B1WC run on AgZnHgGaS₂Se₂ (#8) (remark: doubtful: it includes the strain energy of another functional's geometry) finished: energy of mixing from AgHg2GaS2Se2 and AgZn2GaS2Se2 in the Cm structure = 5.456 meV/atom